Within r²SCAN, Hf3Zr2C2N3 [Cm] is found to have a density of states within about 0.4 eV of the Fermi energy of 0.234 states/eV per atom.
Within r2SCAN50, Hf substituting for Ti (site 3 of 3) in Ti3SiO8 [Pm] (1 in 6) is found to have a theoretical largest spacing between adjacent energy levels near the Fermi level of 7.946 eV and a theoretical ε(lowest unoccupied) − ε(highest occupied) of 7.946 eV.